Calculated properties

Compound	Symmetry	System	Method	Remark	Result
Ruddlesden-Popper Fe2Sr3O6	-	(103) surface plane, Sr termination above 2 O	r2SCAN+U	-	outer atoms move out from slab middle (Sr) -0.35 Å
Be2ZnS3	Fdd2	Be self-interstitial	r2SCAN with HSE06 band edges	-	transition level above valence band (+2/+1) 3.23 eV; transition level below conduction band (+2/+1) 0.87 eV; transition level above valence band (+1/0) 3.44 eV; transition level below conduction band (+1/0) 0.66 eV; transition level above valence band (0/-1) 3.57 eV; transition level below conduction band (0/-1) 0.53 eV
Ba2LaAg5S6	C2/m	S vacancy, site 4i at 0.41 0 0.26, in the growth that favours it most	r2SCAN with HSE06 band edges	further charges may be stable; From another starting structure this defect rearranged the whole cell, so a lower form exists, its energies are upper limits, and its levels may be wrong	formation energy with Fermi level in mid gap 2.06 eV
SnZnRhRu	F-43m	(100) surface plane, ZnSn termination above RuRh	DFT (r2SCAN)	-	work function 4.00 eV